HSE06 predicts that the (111) surface of Sc6In2N (Fm-3m) (10.3 Å film) has a calculated band gap of 0.0 eV.

BEEF-vdW gives the (11-20) AsC2GeZr4 surface (No. 187) (8.4 Å slab) a calculated band gap of 0.0 eV.

OFR2 gives Pd14ScZn (No. 123) a density of states within about 0.4 eV of the Fermi level of 1.121 states/eV per atom.

r2SCAN predicts that AuIn2La3Mg3 (No. 189) has an energy of formation of -0.6 eV/atom.